compound & symmetry & theory & remark & net magnetic moment [μB per atom] \\
\hline
CrNb15O13 & P4/mmm & DFT-r2SCAN & the magnetic order is undecided & 0.1 \\
Cu9Si12CO32F6 & P-1 & r2SCAN+U+rVV10 & the magnetic order is undecided & 0.1 \\